Computed values

Within DD-RSH-CAM, Ru_i in Ge4SeS3 (P-1, #2) (ordered alloy) (remark: a lower state may be missing; less sure for a partly filled d or f shell; a charge may not be stable; this method missed its lab check) is found to have a transition level above valence band (+2/+1) of 0.71 eV, a transition level below conduction band (+2/+1) of 0.87 eV, a transition level above valence band (+1/0) of 0.88 eV, a transition level below conduction band (+1/0) of 0.69 eV, a transition level above valence band (0/-1) of 0.93 eV and a transition level below conduction band (0/-1) of 0.64 eV.
Within r2SCAN ΔSCF on r2SCAN+rVV10 geometries, a Cl atom (bonded to Ta) of intact adsorbed TaCl5 on clean W(110) (adsorbate coverage of 0.88 per nm²) (remark: not checked against measurements; partly dissociated, with a bond stretched by over 18%; at best metastable, as a reacted form is lower) is found to have an initial-state part of the Cl 2p3/2 shift (relative to Cl bonded to Ta in gaseous TaCl5, a mean over 5 such atoms, after adding the adsorbate-free surface's work function) of -0.83 eV.
2H-stacked MoTe2 (P63/mmc) in which tantalum substitutes for 2% of the molybdenum atoms (impurity density 2.6×10²⁰ cm⁻³) (bulk layered structure, periodically repeated neutral impurities, r2SCAN+rVV10 lattice of the pure host, spin-orbit coupling not included) was studied in LAK on r2SCAN+rVV10 geometries (remark: not checked against measurements; the sampled k-points may miss some valleys), where its Fermi level below the valence band edge equals 0.068 eV and its Fermi level below the conduction band edge equals 0.992 eV.
Within HSE06 on r2SCAN geometries, an O atom (neighbours Ga at 1.84 Å (which has 4 O), In at 2.10 Å (5 O), In at 2.12 Å (6 O); 3.93 Å from the defect) at an O vacancy holding one H (charge 0; as H on metal; the missing O was bonded to 1 In and 2 Ga; nearest metals Ga at 1.7 Å, Ga at 1.9 Å, Ga at 3.0 Å, Ga at 3.2 Å and In at 3.3 Å) in amorphous indium gallium oxide with an atomic In:Ga ratio of 1:2 (remark: not checked against measurements; a learned potential made the glass; it may ionize in a larger cell; this form is never the stable one in HSE06) is found to have an isotropic ¹⁷O hyperfine coupling of -58.6 MHz, a principal ¹⁷O hyperfine value (smallest in size) of -50.1 MHz, a principal ¹⁷O hyperfine value (middle in size) of -50.5 MHz and a principal ¹⁷O hyperfine value (largest in size) of -75.1 MHz.
A Ga atom (bonded to 4 O at 1.84 to 1.88 Å) in amorphous In-Ga-Zn-O (In:Ga:Zn = 5:1:3) (undefected host, quenched structure no. 5) was studied in LAK on r2SCAN geometries (remark: such values missed their lab check; a learned potential made the glass), where its quadrupole coupling C_Q of ⁷¹Ga equals 8.6 MHz.
gaseous Cu(nacnac)(CNMe) (name: (N,N'-dimethyl-2,4-pentanediiminato)(methyl isocyanide)copper) was studied in ωB97M-V//ωB97X-D3(BJ) (remark: not checked against measurements; the ion is at best metastable), where its anion vertical detachment energy equals 0.54 eV.
Within LDA on r2SCAN geometries, the (111) coherent twin boundary in GaSb (F-43m, #216) (rotation-type twin) is found to have a step in an electron's potential energy across the fault (going towards the cation face) of -0.010 eV.
The Ge_Zr–Si_Zr complex in baddeleyite (ZrO2) (charge +1, spin 1/2, about C1 symmetry, nucleus: Ge with 5 O at 1.80 to 1.93 Å, part of the defect, 4.77 Å from the atom with the most spin) was studied in r2SCAN on HSE06 geometries (remark: the isotropic part lacks core polarization), where its isotropic ⁷³Ge hyperfine coupling a equals 0.09 MHz and its axial ⁷³Ge hyperfine coupling b (A∥ = a + 2b) equals -0.04 MHz.
gaseous Te(OH)2 (name: dihydroxotellurium) was studied in binary-encounter-Bethe (BEB) theory on G0W0 levels//ωB97X-D3(BJ) (remark: not checked against measurements), where its electron-impact ionization rate coefficient (Maxwellian electrons, kT = 2 eV) equals 4.9e-16 m³/s, its electron-impact ionization rate coefficient (Maxwellian electrons, kT = 3 eV) equals 3e-15 m³/s, its electron-impact ionization rate coefficient (Maxwellian electrons, kT = 5 eV) equals 1.6e-14 m³/s and its electron-impact ionization rate coefficient (Maxwellian electrons, kT = 10 eV) equals 7e-14 m³/s.
Within harmonic transition-state theory on rev-vdW-DF2, the reaction Mo(acac)3* + H* → Mo(acac)2* + Hacac* on Mo(110) precovered with 9.1 H per nm² (1.75 nm² cell, Hacac: acetylacetone (enol), acac: acetylacetonate) (remark: this method missed its lab check on clean surfaces' barriers; the barrier may be too low, as DFT didn't follow the whole path; DFT didn't follow the whole path; may be too fast, as any rise to the separated fragments isn't counted) is found to have a log10 of the forward rate constant in s⁻¹ (200 °C, per site at unit coverages) of -16.6, a log10 of the forward rate constant in s⁻¹ (300 °C, per site at unit coverages) of -11.4 and a log10 of the forward rate constant in s⁻¹ (400 °C, per site at unit coverages) of -7.7.
Within rev-vdW-DF2, the surface reaction SiHCl3_ad → SiHCl2_ad + Cl_ad on Si-terminated TaSi2(10-12) in the presence of 17.7 coadsorbed Ta per nm² (periodic surface cell of 1.53 square nanometres) (remark: the layer has a lower arrangement that the search missed; the saddle is mainly another motion than the bond's breaking; further bonds break past the saddle) is found to have a Si-Cl distance in the transition state (breaking bond) of 2.13 Å, a magnitude of the transition state's imaginary frequency (rigid slab) of 97 cm-1, a net Bader charge on the adsorbate in the transition state of -0.34 e and a zero-point correction to the forward barrier of -0.03 eV.
An O atom (bonded to 3 In at 2.05 to 2.14 Å) in amorphous In2O3 (undefected host, quenched structure no. 6) was studied in r2SCAN with semicore states (remark: such values missed their lab check; a learned potential made the glass), where its quadrupole coupling C_Q of ¹⁷O equals 4.12 MHz.
the gas-phase protolysis Pt(CH3)3Cp + CH3SH → Pt(CH3S)(CH3)2Cp + CH4 was studied in ωB97M-V//ωB97X-D3(BJ), where its Eckart tunneling factor at the highest transition state (100 °C) equals 3.1, its Eckart tunneling factor at the highest transition state (200 °C) equals 1.9, its Eckart tunneling factor at the highest transition state (300 °C) equals 1.5 and its Eckart tunneling factor at the highest transition state (400 °C) equals 1.4.
Within r2SCAN+rVV10, the reaction Ti(NMe2)4 → Ti(NMe2)3* + NMe2* (dissociative adsorption) on clean Co(0001) (0.84 nm² simulation cell) (remark: this method missed its lab check on barriers; crowded by its periodic images) is found to have an activation barrier (from the adsorbed state) of 0.52 eV, a transition-state energy (relative to the separated reactants) of -1.78 eV, a reverse barrier of 0.33 eV and an overall barrier (largest rise from any state to a later one) of 0.52 eV.
A Ga atom (bonded to 4 O; 3.82 Å from the defect) at an O vacancy (charge 0; the missing O was bonded to 2 Ga and 1 Zn; nearest metals Ga at 1.6 Å, Ga at 1.7 Å, Zn at 2.6 Å, Ga at 3.0 Å and Ga at 3.3 Å) in amorphous Ga-Zn oxide (Ga:Zn = 5:1) was studied in r²SCAN (remark: such values missed their lab check; a learned potential made the glass), where its quadrupole coupling C_Q of ⁷¹Ga equals 18.6 MHz and its field-gradient asymmetry η equals 0.82.
The etch step (*Ge)GeHF2 + HCl(g) → *GeH + GeHClF2(g) (HCl breaking the last Ge-Ge back bond) on Ge(111), with one H on each top Ge atom (1.25 nm² cell) was studied in transition-state theory on HSE06-D3(BJ)//r2SCAN+rVV10 (remark: r2SCAN+rVV10 missed its lab check on barriers), where its log10 of the rate of crossing the barrier in s⁻¹ (from the gas at 1 Torr, per free site, 25 °C) equals -20.2, its log10 of the rate of crossing the barrier in s⁻¹ (from the gas at 1 Torr, per free site, 250 °C) equals -10.2, its log10 of the rate of crossing the barrier in s⁻¹ (from the gas at 1 Torr, per free site, 600 °C) equals -4.8, its log10 of the rate constant of crossing the barrier in s⁻¹ (from the adsorbed state, 25 °C) equals -15.4, its log10 of the rate constant of crossing the barrier in s⁻¹ (from the adsorbed state, 250 °C) equals -3.6 and its log10 of the rate constant of crossing the barrier in s⁻¹ (from the adsorbed state, 600 °C) equals 2.6.